Simulation summary

Compound & Symmetry & Method & Remark & Total magnetic moment per atom [μB/atom] \\
\hline
BiCuOSe & #129 & r2SCAN & - & 0.00 \\
Bi2InTe4 & #166 & LDA & - & 0.00 \\
Sm3Co2Ge7 & Cmmm & r2SCAN & 4f moments left out & 0.00 \\
Pt5Cd & #65 & r2SCAN+rVV10 & - & 0.00 \\
Pd4Au3Bi & #139 & r2SCAN & - & 0.00 \\
Ca4Sb2S & #122 & r2SCAN+rVV10 & - & 0.00 \\
MgCo16Ge7O32 & #8 & HSE06 & the magnetic order is undecided & 0.89 \\
ZnBe3Te4 & #215 & HSE06 & - & 0.00 \\
Ca4Ta6O19 & #197 & HSE06 & - & 0.00 \\
IrOsSb4C6O6F26 & #1 & r2SCAN+rVV10 & the magnetic order is undecided & 0.02 \\
CaSe2O6 & #14 & HSE06 & - & 0.00 \\
K3SiTe3 & #12 & r2SCAN+rVV10 & - & 0.00 \\
TiW3B4 & #25 & r2SCAN & - & 0.00 \\
ErBiCl6 & C2 & HSE06+D3 & 4f moments left out & 0.00 \\
pilsenite (Bi4Te3) & R-3m & r2SCAN & - & 0.00 \\
BiScS3 & P21/m & r2SCAN+rVV10 & - & 0.00 \\
Cu4TiS4 & #121 & r2SCAN+rVV10 & - & 0.00 \\
Na2PtS2 & Cmc21 & optB86b-vdW & - & 0.00 \\
AgGaAl2 & #166 & r2SCAN & - & 0.00 \\
Mg4ZnS5 & #82 & r2SCAN & - & 0.00 \\
orthorhombic CaF2 & - & r2SCAN & - & 0.00 \\
RhCu7 & #225 & r2SCAN & - & 0.00 \\
In12V3TcO28 & #44 & r2SCAN & - & 0.00 \\
Gd2HgO4 & #12 & r2SCAN & the magnetic order is undecided & 0.00 \\
Zr7N8 & P-1 & r2SCAN & - & 0.00 \\
Ca2Ga2O5 & Ima2 & HSE06 & - & 0.00 \\
SrHgAs2O7 & #2 & r2SCAN & - & 0.00 \\
BaSb2B2O7 & #155 & r2SCAN & - & 0.00 \\
stibiocolumbite (NbSbO4) & - & r2SCAN & - & 0.00 \\
YbCuAl2 & R-3m & r2SCAN & - & 0.00 \\
Nd2Ti2O7 & #227 & r2SCAN & 4f moments left out & 0.00 \\
Pt2InSn & P63/mmc & r2SCAN & - & 0.00 \\